Computed values

ZrTi2VC4 (C2/m), -3.6% biaxial strain in the (001) plane / r²SCAN / calculated electronic band gap 0.00 eV